[HSEsol] monoclinic Bi₃SeS₃(010) surface (P2₁/m), 3.8 Å thick film (remark: doubtful): density of states within about 0.2 eV of the Fermi level = 0.255 states/eV per atom
[TM] orthorhombic Hf₃Se (Cmcm): density of states within about 0.4 eV of the Fermi level = 0.656 states/eV per atom
[GGA-PBEsol] monoclinic MgGaAs(100) surface (C2), 7.4 Å thick film: surface energy = 0.53 J/m2
[vdW-DF2] monoclinic Y₄SnSbS₂ (P2/m): volume = 27.5 Å³/atom